First-principles data

[DFT-PBEsol] In₂CoNiBi₂ [R3m, rhombohedral], uniaxially strained by +0.75% along [0001]: mean transverse strain = -0.288 %
[DFT-PBE] Mn2PI [R-3m] (remark: not the ground state): net magnetic moment = 1.3 μB per atom
[DFT-PBEsol] Mg₂Zn₂SSe₃ [P3m1, trigonal], (0001) biaxial strain, ε = -0.5%: lowest optical phonon at the zone centre (negative if imaginary) = 39.55 cm⁻¹, mean electronic relative permittivity = 5.703, long-wavelength refractive index (mean over directions) = 2.388
[WC] KI [Fm3̄m, cubic]: hole mass (harmonic mean over directions) = 0.996 m_e
[MACE-MPA-0 (machine-learned potential)] cubic perovskite BaMoO₃ [Pm3̄m, cubic], (110) biaxial strain, ε = +1%: energy relative to the unstrained cell = 1.875 meV/atom, mean in-plane stress, positive in tension = 2.091 GPa
[mBJ] LaSc5Al2O12 [Cm]: hole mass (harmonic mean over directions) = 2.748 m_e
[DFT-PBE] ZrNiSi₂ [Pmn2₁, orthorhombic]: volume = 14 Å³ per atom
[DFT-PBE] MoN [P6₃/mmc, hexagonal], applied [112̄0]–[11̄00] shear of +4.5%: mean distance to the nearest neighbour = 2.151 Å, shortest distance from N to its first shell of neighbours = 2.133 Å, longest distance from N to its first shell of neighbours = 2.223 Å
[DFT-PBE] YAl₃N₄ [Cm, monoclinic] (remark: doubtful: it includes the strain energy of another functional's geometry): formation energy = -1.3 eV per atom
[DFT-PBEsol] TiGeSi [F222, orthorhombic], (001) biaxial strain, ε = +1%: longest distance from Si to its first shell of neighbours = 2.842 Å, strain normal to the (001) plane = -0.345 %
[DFT-r2SCAN] Mn₂Ni₂Ta₂O₉ [P3̄c1, trigonal]: net magnetic moment = 0.0 μB per atom
[SevenNet-0 (machine-learned potential)] SnGeSi2O8 [Pmmm]: lowest optical phonon at the zone centre (negative if imaginary) = 75.59 cm⁻¹